DFT results

Within HSE06 (partly with r2SCAN force constants) + T-matrix and Boltzmann transport, H on N's site in BN (space group F-43m) (charge +2, no free-carrier scattering, 1e20 defects/cm³) (remark: the same calculation in r2SCAN missed its lab check on dopants that give free carriers; the defect's scattering is probably a little low; from a small supercell, whose images affect the defect strongly; rough, as a distortion around the defect is nearly unstable) is found to have a mean phonon-defect scattering rate τ⁻¹ at a frequency of 3 THz of 0.53 ns⁻¹, a mean phonon-defect scattering rate τ⁻¹ at a frequency of 4 THz of 1.8 ns⁻¹, a mean phonon-defect scattering rate τ⁻¹ at a frequency of 6 THz of 13 ns⁻¹, a mean phonon-defect scattering rate τ⁻¹ at a frequency of 8 THz of 71 ns⁻¹, a mean phonon-defect scattering rate τ⁻¹ at a frequency of 12 THz of 220 ns⁻¹ and a mean phonon-defect scattering rate τ⁻¹ at a frequency of 16 THz of 110 ns⁻¹.
Anti-site disordering in RhAl intermetallic (space group Pm-3m, No. 221) (chemical long-range order 0.51 on a scale from 0 for random to 1 for ordered) was studied in r2SCAN on PBEsol geometries (remark: the lattice partly rebuilt itself on relaxing; a cell changed shape, which a film might not allow; not fully relaxed), where its approximate Rh share of the projected DOS at the Fermi level equals 96 % and its approximate Al share of the projected DOS at the Fermi level equals 4 %.
A C atom (bonded to 3 H and C; one of 3 alike) of intact adsorbed tBuCOOH on hydroxylated monoclinic HfO2(-111), with 2.3 terminal OH and 2.3 bridging OH per nm² (coverage 0.76 per nm²) was studied in HSE06 ΔSCF on r2SCAN+rVV10 geometries (remark: not checked against measurements; at best metastable, as a reacted form is lower), where its core-level C 1s binding-energy shift (relative to C bonded to 3 H and C in gaseous tBuCOOH) equals -0.73 eV.
A Cl atom (bonded to Si, and to Ni of the surface; one of 2 alike) of intact adsorbed SiHCl3 on bare Pnma-NiSi(010) (shortest cell edge along b) (adsorbate coverage of 0.89 per nm²) was studied in r2SCAN+rVV10 (remark: the thin slab distorts; the surface is metastable, as it has a lower form; at best metastable, as a reacted form is lower), where its chlorine–silicon bond length equals 2.30 Å, its adsorbate–surface Cl–Ni bond length equals 2.33 Å and its vertical offset Δz from the highest non-H atom of the pre-adsorption surface equals 2.2 Å.
gaseous Co(NH2)(chd)⁺ (quartet, cation of: amido(1,3-cyclohexadiene)cobalt) was studied in r2SCAN-D4//ωB97X-D3(BJ) (remark: the doublet is spin-contaminated, so the true gap may differ much; a ground state's spin is unsure), where its doublet–quartet electronic energy gap (E$_D$ − E$_Q$) equals -0.29 eV.
Within PBE0-D3(BJ)/SMD//B3LYP-D4, hydrolytic cleavage of the silicon–oxygen bond of the SiO$_2$ model compound Si(OH)F$_2$-OSi(OH)$_3$ facilitated by aqueous H$_3$PO$_4$ (with 3 extra explicit water molecules and 1 M etchant, via an associative route) (remark: this method missed its lab check) is found to have a Gibbs free energy change at 25 °C on going from the separated reactants to transition state 4 (breaking of the Si-O bond) of 52.2 kJ/mol and a ΔG$_{PC}$ relative to isolated reactants (T = 25 °C) of 9.0 kJ/mol.
Within HSE, a hydrogen interstitial defect (H$_{i}$) in zirconium oxide ZrO$_2$ (space group P4$_2$/nmc, No. 137) is found to have a highest stable charge q of 1 e and a lowest value of q among the stable charge states of -1 e.
an unsupported 8-cation-layer (101) slab cleaved from ferroelectric o-Hf$_{0.5}$Zr$_{0.5}$O$_2$ (Pca21) (spontaneous polarization along c, Hf/Zr/Hf/Zr plane sequence, top and bottom surfaces each with 5 H$_2$O added per 37 Å²) was studied in one-shot HSE06 on r2SCAN+rVV10 orbitals and geometries (remark: not checked against measurements; includes the effect of the field from its faces' net charge), where its slab energy in excess of the bulk crystal and free H$_2$O at 0 K, divided by the total area of both surfaces equals -0.457 J/m2 and its relative energy (references: bulk monoclinic P21/c and free H$_2$O, 0 K) equals -65.1 meV per cation.
Within ωB97M-V/SMD//B3LYP-D4 with 12 explicit outer waters, [Hf(C$_6$H$_6$O$_7$)(H$_2$O)$_5$]2+ in water (dodecahedral, singlet, ligand bound by 1 alcohol OH and 2 carboxyl O, protonated at carboxyl O and coordinated alcohol O; ligand, in any protonation state: citrate) is found to have a total charge on the outer waters from IAO population analysis of 0.75 e.
Within r2SCAN ΔSCF on r2SCAN+rVV10 geometries, a Si atom (bonded to 3 C and Cl) of intact adsorbed SiMe3Cl on clean Si(100)-p(2×2) with buckled dimers (adsorbate coverage of 0.85 per nm²) (remark: its lab check passed, but had no case like this; at best metastable, as a reacted form is lower; less sure, as electrons probably drifted into a level that the hole pulls down) is found to have a binding energy E$_b$ of the silicon 2p3/2 level with respect to the vacuum level of the surface without adsorbates (calibrated to one measured line) of 106.96 eV, a ΔBE(Si 2p3/2) vs. the substrate peak of 2.72 eV and a ΔBE_final(Si 2p3/2) vs. substrate peak of 1.55 eV.
Within RPBE//rev-vdW-DF2, a (211)-oriented surface of Al$_3$Sc intermetallic (space group Pm-3m, No. 221) (outer planes as cut: Al2/AlSc/Al2/AlSc at depths of 0.0/0.8/1.7/2.5 Å) (remark: not checked against measurements) is found to have a surface energy σ (at mid-range chemical potentials) of 1.3 J/m2.
A Ga atom (neighbours O at 1.85, 1.88, 1.89, 1.92 and 2.22 Å; nearest metal Ga at 2.80 Å; 4.99 Å from the defect) at an O vacancy (charge +1; the missing O was bonded to 3 Ga; nearest metals Ga at 1.6 Å, Ga at 2.8 Å, Ga at 2.9 Å, Ga at 3.2 Å and Ga at 3.3 Å) in Ga$_2$O$_3$ in the amorphous phase was studied in r²SCAN (remark: not checked against measurements; a learned potential made the glass; this method's Ga and In couplings were 30 to 70% too small in two measured radicals; the isotropic part lacks core polarization; this form is never the stable one in HSE06), where its isotropic average Tr(A)/3 of the ⁶⁹Ga hyperfine tensor equals 79.1 MHz, its smallest-magnitude principal component of the ⁶⁹Ga HFC tensor equals 76.8 MHz, its ⁶⁹Ga hyperfine tensor eigenvalue of second-largest magnitude equals 77.1 MHz and its principal ⁶⁹Ga HFCC (largest in magnitude) equals 83.4 MHz.